Relaxed structures from a DFT study of interstitial H near the interface of GeO2 on Ge(001)

They can include metastable forms and reference structures, such as a clean host or a free molecule. Learned potentials proposed many of the starting structures, and made any amorphous part.

A periodic cell (Ge124H7O63, charge -1), relaxed in r2SCAN:
194
Lattice="11.3532 0 0 0 11.3532 0 0.4811 -0.3806 28.5721" pbc="T T T"
O 5.034 4.878 0.138
H 4.346 9.255 0.143
O 5.783 0.549 0.587
Ge 1.567 2.554 0.702
O 3.323 2.767 0.847
O 8.609 8.222 0.819
H 11.02 5.495 1.062
Ge 7.182 1.373 1.344
Ge 2.036 7.468 1.316
Ge 9.783 9.475 1.351
Ge 4.325 4.059 1.543
Ge 10.082 4.423 1.624
Ge 3.789 9.289 1.56
Ge 7.415 7.174 1.688
Ge 2.723 -0.02 2.547
Ge 0.176 2.798 2.72
Ge 0.199 8.39 2.71
Ge 8.595 11.185 2.658
Ge 2.944 5.644 2.757
Ge 5.868 2.746 2.889
Ge 5.694 8.42 2.867
Ge 8.641 5.638 3.091
Ge 4.369 1.152 4.093
Ge 10.117 1.23 4.061
Ge 1.57 4.185 4.199
Ge 1.604 9.845 4.174
Ge 7.187 9.861 4.202
Ge 7.24 4.119 4.35
Ge 4.417 6.902 4.287
Ge 10.2 7.034 4.291
Ge 3.032 2.686 5.524
Ge 8.739 2.652 5.594
Ge 2.962 8.366 5.62
Ge 8.678 8.453 5.597
Ge 0.144 11.201 5.58
Ge 5.821 11.268 5.644
Ge 5.805 5.509 5.732
Ge 0.202 5.559 5.691
Ge 1.564 1.314 6.966
Ge 10.107 4.111 7.038
Ge 7.265 7.006 7.02
Ge 4.409 9.799 7.019
Ge 7.287 1.28 7.051
Ge 4.376 4.071 7.077
Ge 1.61 6.961 7.108
Ge 10.074 9.842 7.06
Ge 8.67 5.56 8.414
Ge 2.978 11.239 8.393
Ge 0.183 2.705 8.451
Ge 5.853 2.69 8.46
Ge 3.003 5.521 8.513
Ge 0.146 8.39 8.457
Ge 5.838 8.399 8.455
Ge 8.675 11.235 8.506
Ge 4.398 1.272 9.848
Ge 7.263 4.154 9.844
Ge 1.593 9.815 9.838
Ge 10.125 1.296 9.894
Ge 1.577 4.103 9.919
Ge 4.448 6.963 9.891
Ge 10.075 6.956 9.868
Ge 7.242 9.805 9.907
Ge 0.202 -0.149 11.286
Ge 5.775 -0.139 11.291
Ge 3.023 2.683 11.318
Ge 8.704 2.77 11.254
Ge 5.853 5.529 11.303
Ge 11.493 5.543 11.292
Ge 3.02 8.417 11.268
Ge 8.665 8.368 11.309
Ge 7.202 1.374 12.58
Ge 1.588 6.988 12.646
Ge 1.63 1.228 12.735
Ge 4.426 4.13 12.743
Ge 7.238 6.948 12.737
Ge 10.133 9.787 12.689
Ge 10.102 4.14 12.755
Ge 4.384 9.812 12.779
Ge 8.629 -0.056 13.889
Ge 11.572 2.663 14.092
Ge 2.968 5.582 14.091
Ge 11.586 8.365 14.139
Ge 5.857 2.704 14.153
Ge 8.682 5.582 14.173
Ge 5.786 8.347 14.157
Ge 2.996 -0.142 14.289
Ge 7.323 9.839 15.32
Ge 10.066 1.222 15.377
Ge 1.632 4.096 15.499
Ge 7.266 4.146 15.579
Ge 10.184 6.941 15.578
Ge 4.276 6.997 15.627
Ge 4.529 1.244 15.66
Ge 1.561 9.751 15.743
Ge 9.173 8.924 16.584
Ge 10.893 10.745 16.735
Ge 8.954 2.858 16.792
Ge 3.344 3.015 16.922
Ge 11.362 5.241 16.902
Ge 5.644 5.439 16.892
Ge 6.037 11.109 16.905
O 10.116 4.061 17.336
Ge 2.959 8.374 17.293
O 4.496 4.235 17.541
H 6.921 0.598 17.824
H 0.595 5.61 18.246
O 6.387 6.425 18.185
O 8.413 8.813 18.2
O 8.473 2.134 18.346
O 10.798 0.143 18.361
O 2.536 2.441 18.395
Ge 4.711 9.705 18.39
O 2.113 7.409 18.605
O 3.961 11.067 19.249
O 10.692 7.478 19.358
O 6.751 3.892 19.563
Ge 9.209 8.381 19.69
O 5.523 8.736 19.651
O 1.117 9.726 19.683
Ge 8.258 3.008 19.833
Ge 6.367 7.207 19.754
Ge 0.975 7.988 19.816
Ge 11.084 10.776 19.918
Ge 2.621 2.943 20.064
O 9.639 4.003 20.192
O 3.853 4.154 20.299
O 1.13 3.745 20.452
O 7.969 7.443 20.465
O 9.73 9.829 20.538
Ge 5.515 4.396 20.72
Ge 3.986 0.213 20.91
O 5.642 6.123 20.938
O 11.518 0.717 20.969
O 2.881 1.548 21.079
O 8.056 1.905 21.172
O 5.616 0.695 21.318
Ge 10.976 3.887 21.31
O 1.268 7.589 21.493
O 3.517 10.21 21.891
Ge 6.582 1.905 22.119
O 10.917 5.426 22.085
O 5.889 3.516 22.187
O 10.72 2.74 22.594
O 5.699 8.401 22.586
Ge 11.262 1.085 22.658
Ge 0.453 6.723 22.794
Ge 4.438 9.491 23.184
O 10.074 -0.013 23.252
O 3.396 2.852 23.629
O 10.475 7.552 23.623
O 1.315 0.961 23.69
O 7.725 6.424 23.712
O 6.989 1.526 23.754
Ge 6.138 7.184 23.799
O 1.739 6.236 23.879
H 3.919 3.553 24.037
O 4.697 6.149 23.998
O 3.241 8.626 24.116
O 5.042 10.84 24.12
Ge 2.111 2.215 24.619
Ge 9.264 6.717 24.614
Ge 3.201 6.939 24.576
O 7.944 10.355 24.608
Ge 6.576 0.093 24.659
Ge 9.534 -0.268 24.905
O 0.974 3.497 24.932
O 10.05 5.22 25.079
O 6.074 8.269 25.185
O 10.493 9.807 25.577
H 9.498 0.995 25.739
O 2.827 1.485 26.037
Ge 11.223 4.301 26.007
O 8.777 7.633 26.034
O 6.46 0.663 26.306
O 3.083 6.706 26.301
Ge 7.135 8.021 26.542
O 1.723 10.14 26.481
O 10.373 3.016 26.853
O 11.797 7.722 26.886
Ge 11.531 9.44 26.909
Ge 2.72 0.077 27.067
O 0.844 5.13 27.203
O 6.417 6.608 27.255
O 4.263 10.653 27.322
Ge 1.73 6.648 27.458
O 6.994 9.459 27.52
Ge 5.975 10.908 27.565
O 8.127 4.388 27.656
H 1.557 3.219 28.272
Ge 9.333 3.255 28.27
O 10.83 9.914 28.441
O 1.926 0.568 28.539
O 8.573 1.678 28.547
Ge 6.972 5.456 28.459

A periodic cell (Ge124H7O63, net moment 1 μB), relaxed in r2SCAN:
194
Lattice="11.3532 0 0 0 11.3532 0 0.4811 -0.3806 28.5721" pbc="T T T"
O 3.726 3.256 0.003
H 4.271 9.278 0.029
H 2.896 2.766 0.143
O 5.843 0.522 0.612
O 5.056 5.575 0.555
O 8.723 8.336 0.818
H 11.187 5.31 1.037
Ge 2.016 7.389 1.304
Ge 7.243 1.348 1.351
Ge 4.341 4.181 1.366
Ge 9.856 9.587 1.4
Ge 1.139 0.825 1.502
Ge 3.853 9.098 1.472
Ge 10.158 4.313 1.563
Ge 7.585 7.206 1.621
Ge 5.883 2.837 2.735
Ge 2.864 5.532 2.734
Ge 0.223 8.391 2.7
Ge 2.986 11.068 2.706
Ge 8.582 11.193 2.742
Ge 0.076 2.644 2.791
Ge 5.746 8.302 2.816
Ge 8.738 5.603 3.027
Ge 4.436 1.281 4.058
Ge 9.997 1.246 4.2
Ge 1.495 4.118 4.188
Ge 4.374 6.84 4.224
Ge 1.54 9.801 4.235
Ge 7.142 9.814 4.181
Ge 7.23 4.158 4.29
Ge 10.204 7.04 4.281
Ge 2.99 2.686 5.52
Ge 8.637 2.684 5.646
Ge 2.97 8.339 5.608
Ge 8.647 8.433 5.585
Ge 0.096 11.212 5.62
Ge 5.789 11.252 5.604
Ge 0.167 5.542 5.68
Ge 5.786 5.516 5.697
Ge 1.552 1.3 6.977
Ge 10.064 4.121 7.047
Ge 7.242 6.994 7.012
Ge 4.385 9.798 7.006
Ge 7.216 1.278 7.06
Ge 4.369 4.069 7.055
Ge 1.587 6.943 7.084
Ge 10.042 9.812 7.063
Ge 0.158 2.708 8.438
Ge 8.639 5.562 8.424
Ge 5.826 8.402 8.438
Ge 11.477 8.369 8.45
Ge 2.957 11.226 8.398
Ge 5.804 2.683 8.472
Ge 2.99 5.519 8.492
Ge 8.641 11.229 8.488
Ge 7.234 4.148 9.841
Ge 1.565 9.803 9.831
Ge 4.361 1.267 9.856
Ge 10.097 1.297 9.875
Ge 1.555 4.106 9.902
Ge 4.429 6.966 9.873
Ge 10.05 6.952 9.87
Ge 7.22 9.805 9.901
Ge 8.681 2.767 11.245
Ge 11.525 -0.15 11.267
Ge 5.754 -0.139 11.285
Ge 2.991 2.688 11.312
Ge 5.828 5.531 11.293
Ge 11.473 5.54 11.284
Ge 2.999 8.411 11.258
Ge 8.646 8.373 11.302
Ge 7.181 1.373 12.573
Ge 1.569 6.984 12.636
Ge 1.6 1.23 12.719
Ge 4.402 4.133 12.734
Ge 10.082 4.137 12.743
Ge 7.218 6.948 12.725
Ge 10.111 9.79 12.681
Ge 4.364 9.81 12.768
Ge 8.607 -0.054 13.882
Ge 5.836 2.708 14.142
Ge 11.55 2.663 14.083
Ge 2.949 5.584 14.084
Ge 5.769 8.349 14.145
Ge 11.569 8.367 14.123
Ge 8.664 5.583 14.16
Ge 2.975 -0.138 14.27
Ge 7.302 9.841 15.312
Ge 10.045 1.224 15.366
Ge 1.614 4.097 15.489
Ge 4.508 1.246 15.645
Ge 7.247 4.15 15.567
Ge 10.168 6.944 15.561
Ge 4.264 7.002 15.614
Ge 1.547 9.756 15.722
Ge 9.158 8.926 16.57
Ge 10.879 10.746 16.715
Ge 8.936 2.861 16.777
Ge 3.328 3.018 16.911
Ge 11.345 5.246 16.888
Ge 5.631 5.446 16.885
Ge 6.02 11.117 16.895
O 10.092 4.071 17.312
Ge 2.956 8.39 17.269
O 4.484 4.236 17.52
H 6.91 0.619 17.796
H 0.575 5.612 18.232
O 6.368 6.431 18.179
O 8.408 8.813 18.187
O 10.792 0.144 18.337
O 8.466 2.146 18.336
O 2.531 2.448 18.389
Ge 4.702 9.717 18.39
O 2.098 7.41 18.555
O 3.951 11.071 19.257
O 10.687 7.476 19.354
O 6.749 3.909 19.555
O 5.51 8.74 19.644
Ge 6.36 7.215 19.749
Ge 9.207 8.386 19.679
O 1.116 9.727 19.657
Ge 8.26 3.031 19.819
Ge 0.976 7.989 19.78
Ge 11.085 10.78 19.893
Ge 2.623 2.965 20.054
O 9.637 4.036 20.174
O 3.857 4.176 20.281
O 1.131 3.771 20.434
O 7.964 7.455 20.456
O 9.732 9.836 20.521
Ge 5.517 4.407 20.718
Ge 3.985 0.235 20.912
O 11.529 0.725 20.935
O 5.651 6.134 20.946
O 2.887 1.575 21.073
O 8.065 1.921 21.153
O 5.622 0.699 21.323
Ge 10.975 3.91 21.288
O 1.314 7.568 21.444
O 3.504 10.257 21.923
Ge 6.596 1.913 22.105
O 10.927 5.429 22.106
O 5.89 3.519 22.181
Ge 11.26 1.102 22.617
O 10.709 2.753 22.561
O 5.682 8.434 22.564
Ge 0.489 6.739 22.756
O 10.082 -0.003 23.221
Ge 4.442 9.53 23.196
O 3.328 2.982 23.545
O 10.521 7.599 23.571
O 1.306 1.005 23.663
O 7.031 1.531 23.735
O 7.745 6.486 23.686
Ge 6.146 7.222 23.77
O 1.755 6.268 23.873
H 3.898 3.627 23.981
O 4.713 6.183 24.001
O 3.255 8.666 24.148
O 5.075 10.862 24.141
Ge 2.1 2.28 24.558
Ge 9.293 6.797 24.558
Ge 3.214 6.969 24.572
O 7.992 10.372 24.645
Ge 6.619 0.11 24.653
Ge 9.578 -0.216 24.888
O 0.94 3.523 24.938
O 10.019 5.302 25.119
O 6.086 8.325 25.148
O 10.632 9.934 25.572
H 9.524 1.065 25.693
O 2.916 1.516 25.903
O 8.857 7.804 25.935
Ge 11.199 4.348 25.999
O 6.52 0.69 26.304
O 3.078 6.724 26.3
Ge 7.203 8.092 26.456
O 1.787 10.259 26.733
O 10.288 3.075 26.8
O 0.475 7.811 26.939
Ge 11.573 9.53 26.955
Ge 2.8 0.26 27.086
O 6.63 6.556 27.051
O 0.808 5.163 27.218
Ge 1.725 6.664 27.446
O 4.296 10.786 27.42
O 6.973 9.449 27.528
Ge 6.029 10.951 27.566
O 7.845 4.082 27.86
Ge 9.309 3.179 28.264
Ge 7.099 5.576 28.419
O 2.164 1.119 28.498
O 10.874 10.043 28.483
O 8.732 1.531 28.569

A periodic cell (Ge124H7O63, charge +1), relaxed in r2SCAN:
194
Lattice="11.3532 0 0 0 11.3532 0 0.4811 -0.3806 28.5721" pbc="T T T"
H 4.327 9.297 0.035
O 5.05 4.861 0.161
O 5.707 0.777 0.516
H 4.134 1.954 0.64
O 8.595 8.227 0.782
O 3.437 2.6 0.907
H 11.174 5.435 1.016
Ge 7.217 1.393 1.302
Ge 2.014 7.422 1.256
Ge 9.771 9.473 1.315
Ge 1.892 1.507 1.488
Ge 10.202 4.365 1.506
Ge 3.872 9.116 1.464
Ge 4.412 4.114 1.62
Ge 7.49 7.103 1.666
Ge 8.579 11.17 2.636
Ge 2.887 5.62 2.747
Ge 0.2 8.385 2.66
Ge 3.071 11.094 2.735
Ge 0.179 2.767 2.771
Ge 5.745 8.323 2.846
Ge 5.996 2.792 2.905
Ge 8.777 5.585 3.031
Ge 10.066 1.237 4.078
Ge 4.491 1.251 4.16
Ge 1.558 4.174 4.229
Ge 1.522 9.836 4.178
Ge 7.18 9.839 4.173
Ge 4.403 6.876 4.265
Ge 10.233 7.041 4.278
Ge 7.321 4.183 4.372
Ge 3.033 2.707 5.556
Ge 8.744 2.67 5.628
Ge 2.974 8.387 5.593
Ge 8.682 8.448 5.574
Ge 0.115 11.24 5.593
Ge 5.823 5.538 5.728
Ge 0.206 5.577 5.705
Ge 5.854 11.239 5.66
Ge 1.57 1.315 6.978
Ge 7.279 7.023 7.024
Ge 4.408 9.803 7.024
Ge 7.294 1.292 7.063
Ge 4.411 4.089 7.082
Ge 10.122 4.125 7.058
Ge 1.62 6.986 7.095
Ge 10.072 9.833 7.053
Ge 2.982 -0.11 8.401
Ge 8.675 5.57 8.42
Ge 8.684 -0.114 8.503
Ge 0.198 2.719 8.46
Ge 5.86 2.696 8.474
Ge 3.022 5.547 8.501
Ge 0.152 8.399 8.457
Ge 5.85 8.411 8.456
Ge 7.271 4.166 9.849
Ge 1.594 9.824 9.841
Ge 4.399 1.283 9.852
Ge 10.132 1.309 9.893
Ge 1.591 4.126 9.912
Ge 4.46 6.978 9.893
Ge 10.08 6.968 9.869
Ge 7.247 9.822 9.909
Ge 0.203 -0.137 11.284
Ge 5.779 -0.125 11.293
Ge 3.029 2.704 11.315
Ge 8.71 2.78 11.254
Ge 5.859 5.54 11.304
Ge 11.499 5.556 11.288
Ge 3.025 8.428 11.266
Ge 8.67 8.383 11.306
Ge 7.203 1.389 12.581
Ge 1.592 7 12.642
Ge 1.633 1.245 12.726
Ge 4.432 4.144 12.745
Ge 10.107 4.152 12.75
Ge 7.243 6.963 12.733
Ge 10.136 9.801 12.688
Ge 4.387 9.825 12.778
Ge 8.629 -0.043 13.884
Ge 11.575 2.675 14.085
Ge 2.971 5.596 14.084
Ge 0.237 8.377 14.131
Ge 5.858 2.717 14.156
Ge 8.686 5.596 14.166
Ge 5.786 8.358 14.154
Ge 2.998 -0.125 14.284
Ge 7.322 9.852 15.312
Ge 10.066 1.236 15.367
Ge 1.634 4.111 15.488
Ge 7.267 4.165 15.573
Ge 4.274 7.009 15.623
Ge 10.189 6.954 15.569
Ge 4.527 1.257 15.664
Ge 1.561 9.765 15.734
Ge 9.17 8.933 16.573
Ge 10.889 10.755 16.72
Ge 8.958 2.877 16.779
Ge 3.335 3.033 16.921
Ge 11.366 5.255 16.894
Ge 5.641 5.453 16.89
Ge 6.041 11.12 16.901
O 10.121 4.075 17.322
Ge 2.958 8.392 17.289
O 4.494 4.246 17.532
H 6.929 0.612 17.811
H 0.605 5.627 18.233
O 6.372 6.449 18.176
O 8.408 8.815 18.183
O 10.791 0.152 18.341
O 8.464 2.159 18.327
O 2.496 2.486 18.384
Ge 4.713 9.719 18.387
O 2.105 7.427 18.591
O 3.957 11.09 19.225
O 10.685 7.484 19.346
O 6.73 3.912 19.546
Ge 9.2 8.386 19.677
O 5.513 8.752 19.654
O 1.108 9.74 19.68
Ge 8.242 3.035 19.812
Ge 6.357 7.222 19.75
Ge 0.964 8.001 19.804
Ge 11.068 10.785 19.898
Ge 2.593 2.974 20.058
O 9.618 4.035 20.181
O 3.834 4.174 20.294
O 1.113 3.782 20.481
O 7.96 7.455 20.458
O 9.718 9.837 20.521
Ge 5.498 4.415 20.707
Ge 3.959 0.236 20.885
O 11.481 0.737 20.945
O 5.63 6.141 20.937
O 2.847 1.562 21.052
O 8.035 1.913 21.134
O 5.586 0.69 21.337
Ge 10.942 3.911 21.31
O 1.252 7.587 21.481
O 3.484 10.232 21.868
Ge 6.567 1.918 22.085
O 10.873 5.43 22.129
O 5.874 3.527 22.172
Ge 11.2 1.095 22.627
O 10.666 2.752 22.583
O 5.689 8.437 22.597
Ge 0.421 6.746 22.783
O 10.02 -0.015 23.223
Ge 4.403 9.517 23.157
O 3.39 2.821 23.564
O 10.454 7.59 23.627
O 1.241 0.972 23.684
O 7 1.519 23.714
O 7.702 6.462 23.743
Ge 6.112 7.215 23.804
H 3.888 3.559 23.937
O 1.693 6.274 23.9
O 4.673 6.173 23.987
O 3.211 8.654 24.101
O 5.002 10.837 24.143
Ge 2.075 2.242 24.543
Ge 3.177 6.966 24.546
Ge 6.55 0.103 24.611
Ge 9.243 6.77 24.622
O 7.912 10.353 24.651
O 0.994 3.577 24.847
Ge 9.511 -0.258 24.881
O 10.025 5.285 25.137
O 6.019 8.274 25.218
O 10.495 9.825 25.553
H 9.489 1.001 25.72
O 2.776 1.524 25.983
Ge 11.242 4.328 25.951
O 8.747 7.685 26.054
O 6.382 0.703 26.253
O 3.079 6.751 26.285
O 1.723 10.143 26.533
Ge 7.104 8.064 26.554
O 10.399 3.011 26.763
O 11.767 7.723 26.912
Ge 11.509 9.444 26.887
Ge 2.622 0.172 27.047
O 0.871 5.099 27.194
O 6.414 6.652 27.32
Ge 1.718 6.637 27.403
Ge 5.92 10.98 27.527
O 8.122 4.341 27.625
O 6.894 9.507 27.552
O 4.168 10.884 27.561
Ge 9.38 3.233 28.181
Ge 7.006 5.437 28.434
O 10.826 9.933 28.43
O 1.76 0.777 28.463
O 8.641 1.658 28.519

A periodic cell (Ge124H7O63, charge -1), relaxed in r2SCAN:
194
Lattice="11.3532 0 0 0 11.3532 0 0.4811 -0.3806 28.5721" pbc="T T T"
O 5.104 4.889 0.062
H 4.291 9.402 0.13
H 2.674 2.698 0.344
O 5.744 0.617 0.53
O 2.758 3.591 0.747
O 8.54 8.231 0.854
H 11.127 5.426 1.088
Ge 0.935 0.61 1.345
Ge 7.152 1.41 1.32
Ge 2.011 7.486 1.327
Ge 9.701 9.525 1.307
Ge 4.237 4.216 1.455
Ge 10.201 4.32 1.596
Ge 3.817 9.234 1.56
Ge 7.423 7.114 1.717
Ge 0.234 2.634 2.672
Ge 0.144 8.437 2.657
Ge 2.857 11.188 2.732
Ge 8.568 11.245 2.668
Ge 5.762 2.799 2.778
Ge 2.951 5.73 2.813
Ge 5.697 8.38 2.888
Ge 8.703 5.557 3.047
Ge 4.368 1.247 4.123
Ge 10.032 1.33 4.109
Ge 1.532 4.172 4.122
Ge 1.484 9.829 4.235
Ge 7.161 9.886 4.17
Ge 7.159 4.145 4.29
Ge 10.174 7.046 4.255
Ge 4.363 6.977 4.352
Ge 2.971 2.739 5.526
Ge 8.623 2.69 5.608
Ge 0.182 5.565 5.638
Ge 8.643 8.466 5.567
Ge 5.79 11.277 5.626
Ge 11.397 11.258 5.593
Ge 5.768 5.547 5.72
Ge 2.905 8.42 5.674
Ge 1.52 1.337 6.958
Ge 10.055 4.151 7.002
Ge 7.237 7.031 7.007
Ge 4.367 9.851 7.034
Ge 7.221 1.302 7.063
Ge 4.348 4.098 7.071
Ge 1.55 6.964 7.101
Ge 10.026 9.848 7.055
Ge 2.936 -0.069 8.401
Ge 11.485 2.74 8.422
Ge 8.642 5.592 8.404
Ge 5.807 8.427 8.439
Ge 8.631 -0.102 8.494
Ge 5.804 2.715 8.469
Ge 2.97 5.548 8.501
Ge 11.455 8.406 8.453
Ge 7.235 4.181 9.831
Ge 1.557 9.835 9.824
Ge 4.353 1.308 9.857
Ge 10.089 1.323 9.871
Ge 1.534 4.128 9.898
Ge 4.416 6.99 9.877
Ge 10.036 6.982 9.868
Ge 7.204 9.83 9.901
Ge 8.675 2.794 11.239
Ge 5.739 -0.112 11.281
Ge 11.522 -0.12 11.264
Ge 2.981 2.721 11.312
Ge 5.824 5.557 11.288
Ge 11.461 5.568 11.28
Ge 2.99 8.442 11.255
Ge 8.63 8.396 11.303
Ge 7.174 1.398 12.563
Ge 1.562 7.008 12.631
Ge 1.598 1.253 12.719
Ge 4.397 4.16 12.73
Ge 10.075 4.162 12.74
Ge 7.207 6.972 12.727
Ge 10.106 9.815 12.672
Ge 4.355 9.835 12.768
Ge 8.601 -0.031 13.871
Ge 5.831 2.728 14.135
Ge 11.549 2.69 14.077
Ge 2.944 5.608 14.082
Ge 5.758 8.372 14.146
Ge 11.565 8.391 14.117
Ge 8.656 5.604 14.156
Ge 2.97 -0.115 14.272
Ge 7.302 9.861 15.304
Ge 10.046 1.243 15.351
Ge 1.615 4.115 15.491
Ge 4.51 1.265 15.643
Ge 7.244 4.164 15.562
Ge 4.257 7.018 15.617
Ge 10.165 6.963 15.551
Ge 1.547 9.771 15.722
Ge 9.153 8.939 16.561
Ge 10.872 10.758 16.697
Ge 8.943 2.88 16.764
Ge 6.026 -0.219 16.891
Ge 3.333 3.034 16.912
Ge 11.345 5.271 16.881
Ge 5.629 5.459 16.878
O 10.09 4.097 17.305
Ge 2.952 8.406 17.279
O 4.481 4.257 17.531
H 6.911 0.632 17.8
H 0.568 5.651 18.226
O 6.384 6.444 18.163
O 8.411 8.822 18.183
O 10.774 0.156 18.317
O 8.488 2.155 18.323
O 2.544 2.439 18.386
Ge 4.717 9.719 18.381
O 2.105 7.453 18.595
O 3.969 11.071 19.251
O 10.701 7.51 19.367
O 6.782 3.916 19.548
O 5.524 8.742 19.64
Ge 6.367 7.213 19.739
Ge 9.207 8.4 19.677
O 1.105 9.776 19.689
Ge 8.292 3.034 19.808
Ge 0.98 8.036 19.817
Ge 11.056 10.814 19.883
Ge 2.639 2.929 20.058
O 9.667 4.041 20.164
O 3.89 4.116 20.302
O 1.163 3.762 20.438
O 7.972 7.451 20.448
O 9.709 9.862 20.514
Ge 5.547 4.394 20.716
Ge 4.012 0.217 20.911
O 11.452 0.797 20.895
O 5.64 6.125 20.917
O 2.867 1.522 21.064
O 8.101 1.918 21.135
O 5.64 0.741 21.277
Ge 11.004 3.93 21.283
O 1.313 7.637 21.485
O 3.58 10.203 21.895
O 10.973 5.472 22.049
Ge 6.637 1.912 22.097
O 5.954 3.529 22.184
Ge 11.24 1.135 22.595
O 10.736 2.802 22.581
O 5.762 8.38 22.598
Ge 0.521 6.748 22.784
O 10.046 0.049 23.196
Ge 4.513 9.49 23.183
O 1.306 0.961 23.596
O 3.42 2.837 23.57
O 10.547 7.563 23.628
O 7.098 1.506 23.711
O 7.799 6.428 23.763
Ge 6.215 7.199 23.844
O 1.821 6.255 23.853
H 3.921 3.545 23.992
O 4.772 6.171 24.055
O 5.159 10.853 24.061
O 3.323 8.654 24.156
Ge 2.138 2.169 24.547
Ge 6.688 0.082 24.63
Ge 9.354 6.725 24.634
Ge 3.262 6.958 24.597
O 8.052 10.331 24.637
Ge 9.642 -0.269 24.875
O 1.046 3.467 24.94
O 10.145 5.232 25.096
O 6.181 8.32 25.201
O 10.777 9.879 25.415
H 9.607 0.963 25.756
O 2.888 1.295 25.851
Ge 11.297 4.271 26.02
O 8.904 7.71 26.027
O 6.568 0.673 26.269
O 3.11 6.722 26.317
Ge 7.256 8.065 26.551
O 10.415 2.985 26.827
O 11.796 7.666 26.878
Ge 11.513 9.382 26.901
O 1.775 10.049 26.916
Ge 2.837 0.058 27.067
O 0.919 5.076 27.229
O 6.538 6.634 27.22
O 4.38 10.59 27.162
Ge 1.755 6.621 27.467
Ge 6.058 10.913 27.514
O 8.225 4.423 27.643
O 7.094 9.482 27.554
Ge 9.391 3.246 28.253
O 10.533 9.844 28.27
Ge 7.041 5.466 28.432
O 2.419 0.925 28.513
O 8.565 1.701 28.533
